DFT results

compound	symmetry	system	experimental value	functional	computed lowest direct bandgap [eV]
Hg2Zn2Se3Te	Cm	+1.2% biaxial strain in the (001) plane	-	HSE06 hybrid DFT	0.705
tetragonal gallium nitride (GaN)	P4$_{2}$/mnm	-	GaN (wurtzite, P63mc): band gap 3.4 eV (at Γ)	WC	1.847